clean RuAl(110) slab, N atom (bonded to 2 C and Al, and to Ru of the surface; one of 2 alike) of intact adsorbed Al(NMe2)3, areal coverage of 1.00 per square nanometer
functional: RPBE ΔSCF on r2SCAN+rVV10 geometries
remark: not checked against measurements
core-level N 1s binding-energy shift (relative to N bonded to 2 C and Al in gaseous Al(NMe2)3, after adding the adsorbate-free surface's work function): -0.19 eV

SiO2/Si3N4, N atom (bonded to 1 H at 1.01 Å and 2 Si at 1.70 to 1.74 Å; 5.1 Å from the defect's centre; 2.9 Å into the amorphous Si3N4 from the interface) at an N vacancy (charge -3; 5.8 Å into the amorphous Si3N4 from the interface) in a stack
functional: r2SCAN ΔSCF on HSE06 geometries
remark: atoms' shifts narrowly missed their lab check; one small model of the interface; atoms move off their sites
ΔEB(N 1s) relative to the same atom in the defect-free system: -0.67 eV

beta-trisilicon tetranitride [P63/m], (Ge_Si–V_N) defect complex, charge -3, on the N site with 3 Si at 1.73 to 1.74 Å, atom: N with 2 Si at 1.66 Å and 1 Ge at 2.24 Å, 1.9 Å from the defect
functional: r2SCAN ΔSCF
remark: such values missed their lab check
N 1s BE shift referenced to the same crystallographic site in the pristine host: -3.35 eV
N 1s core-level binding energy shift relative to the average over N sites in the perfect crystal: -3.25 eV
initial-state contribution to the N 1s core-level shift relative to the same site in the perfect crystal: -2.84 eV
final-state contribution to the N 1s core-level shift relative to the same site in the perfect crystal: -0.51 eV

α-quartz silicon(IV) oxide [P3221], (C_O–N_O) defect complex, charge +1, atom: N with 1 C at 1.33 Å and 2 Si at 1.84 to 1.89 Å, part of the defect
functional: r2SCAN ΔSCF
remark: such values missed their lab check
N 1s core-level shift with respect to N_O in the -1 charge state: 6.95 eV
initial-state contribution to the N 1s core-level shift relative to substitutional N on the O site in charge state -1: 7.34 eV
final-state contribution to the N 1s core-level shift relative to N on the O site in charge state -1: -0.39 eV

bare (-111) surface of monoclinic ZrO2, N atom (in H6NSi2; bonded to 2 Si, and to Zr of the surface) of reacted trisilylamine (split into SiH3 (on O) and H6NSi2 (on Zr)), areal coverage of 0.75 per square nanometer
functional: r2SCAN ΔSCF on r2SCAN+rVV10 geometries
remark: not checked against measurements; other products may be lower
N 1s XPS peak shift in binding energy, referenced to N with 3 bonded Si neighbours in SiH3(NSi2H6) vapour: -2.18 eV
N 1s binding-energy shift excluding final-state relaxation, relative to N coordinated to 3 Si in gaseous SiH3(NSi2H6): -0.53 eV
final-state relaxation contribution to the N 1s chemical shift from nitrogen bonded to 3 silicon atoms in the free SiH3(NSi2H6) molecule: -1.65 eV

alpha-gallium mononitride, Sn_Ga, charge +1, atom: N with 3 Ga at 1.97 Å and 1 Sn at 2.05 Å, 2.1 Å from the defect
functional: r2SCAN ΔSCF
remark: such values missed their lab check
N 1s core-level binding energy shift from the defect-free crystal: 0.74 eV
N 1s initial-state CLS vs. defect-free bulk: 0.83 eV
final-state contribution to the N 1s core-level shift relative to the perfect crystal: -0.09 eV

bare alpha-Al2O3 (0001), N atom (in C4H12NSi; bonded to 2 C and Si, and to Al of the surface) of reacted SiMe2(NMe2)2 (split into C4H12NSi (on Al and O) and C2H6N (on Al)), areal coverage of 0.73 per square nanometer
functional: HSE06 ΔSCF on r2SCAN+rVV10 geometries
remark: not checked against measurements; other products may be lower
N 1s core-level shift with respect to N bound to 2 C and Si in gaseous bis(dimethylamino)dimethylsilane: 1.02 eV

diamond-cubic germanium, (N_Ge–Si_Ge) defect complex, at the measured lattice, charge -1, atom: N with 1 Si at 1.77 Å and 2 Ge at 1.97 to 1.98 Å, part of the defect
functional: HSE06 ΔSCF on r2SCAN geometries
remark: such values missed their lab check; one k-point can split like atoms by about 0.3 eV
N 1s core-level shift with respect to N_Ge in the -1 charge state: 0.15 eV

cubic boron nitride, H_i, charge -1, atom: N with 4 B at 1.51 to 1.98 Å, 3.2 Å from the defect
functional: PBEsol ΔSCF on r2SCAN geometries
remark: such values missed their lab check
N 1s core-level binding energy shift from the defect-free crystal: -2.05 eV

Si3N4/Al0.25Ga0.75N (polar faces), N atom (bonded to 1 Al at 1.89 Å and 3 Ga at 1.95 Å; 1.4 Å into the Al0.25Ga0.75N from the interface at the metal face (0001) of Al0.25Ga0.75N) in a stack
functional: HSE06 ΔSCF
remark: atoms' shifts narrowly missed their lab check; one small model of the interface
N 1s XPS peak shift toward higher binding energy from the average position inside the Al0.25Ga0.75N: -0.07 eV

(OH + H)/Si(100)-(2×1) (one pair per dimer, all OH on one side of the row), N atom (in C12H33HfN4; bonded to H, 2 C and Hf) of reacted Hf(NEtMe)4 (turned into C12H33HfN4 (with H from the slab, on O)), areal coverage of 0.42 per square nanometer
functional: HSE06 ΔSCF on r2SCAN+rVV10 geometries
remark: not checked against measurements; other products may be lower
change in N 1s binding energy from its value for N bonded to 2 C and one Hf in tetrakis(ethylmethylamido)hafnium(IV) vapour: 1.63 eV

am-HfO2 with a surface OH concentration of 6.7 per nm², N atom (bonded to 3 C, and to Hf of the surface) of intact adsorbed NEt3, areal coverage of 0.84 per square nanometer
functional: HSE06 ΔSCF on r2SCAN+rVV10 geometries
remark: not checked against measurements; one small patch, and a learned potential made the glass
core-level N 1s binding-energy shift (relative to N bonded to 3 C in gaseous NEt3): -0.26 eV

bare Ir(111), N atom (bonded to 3 Ir of the surface) of adsorbed atomic N, coverage 0.98 per nm²
functional: r2SCAN ΔSCF on r2SCAN+rVV10 geometries
remark: not checked against measurements
N 1s binding energy shift relative to N bonded to 3 H in gas-phase NH3, with the work function of the adsorbate-free surface added: -2.48 eV
initial-state (IS) shift of the N 1s core-electron binding energy from that of N attached to 3 H in gaseous NH3, corrected by adding the adsorbate-free surface's work function: 3.43 eV
N 1s binding-energy shift due to final-state effects, relative to nitrogen bonded to 3 hydrogen atoms in gaseous NH3, after adding the work function of the surface without adsorbates: -5.91 eV

am-InGaZnO4 with a surface OH concentration of 6.9 per nm², N atom (in C8H25N4Zr; bonded to H, 2 C and Zr) of reacted Zr(NMe2)4 (turned into C8H25N4Zr (with H from the slab, on Ga and O)), areal coverage of 0.86 per square nanometer
functional: HSE06 ΔSCF on r2SCAN+rVV10 geometries
remark: not checked against measurements; one small patch, and a learned potential made the glass; the surface is metastable, as it has a lower form; other products may be lower
N 1s core-level shift relative to N bonded to 2 C and Zr in gas-phase Zr(NMe2)4: 2.07 eV

Si(001)–Si3N4 interface, N atom (bonded to 3 Si at 1.74 to 1.76 Å; 5.9 Å from the defect's centre; 0.8 Å into the amorphous Si3N4 from the interface) at a Si vacancy with added 2 H (charge 0; 4.3 Å into the Si from the interface) in a stack
functional: r2SCAN ΔSCF on HSE06 geometries
remark: atoms' shifts narrowly missed their lab check; one small model of the interface
ΔEB(N 1s) relative to the same atom in the defect-free system: -0.01 eV

clean TiN(100) slab, N atom (in C9H17HfN2; bonded to 2 C and Hf, and to Ti of the surface; one of 2 alike) of the adsorbed product of the step HfCp(NMe2)3 → Hf(C5H5)(NMe2)2* + NMe2*, areal coverage of 0.86 per square nanometer
functional: r2SCAN ΔSCF on r2SCAN+rVV10 geometries
remark: not checked against measurements; the program warned about the relaxation's electronic state; the product may have lower forms; the hole is probably overscreened in this small cell
N 1s core-electron binding energy shift (ΔCEBE) from N attached to 2 C and one Hf in gaseous CpHf[N(CH3)2]3, with the surface's pre-adsorption work function φ added: -1.03 eV
final-state (screening) part of the N 1s shift (relative to N bonded to 2 C and Hf in gaseous HfCp(NMe2)3, after adding the adsorbate-free surface's work function): -1.96 eV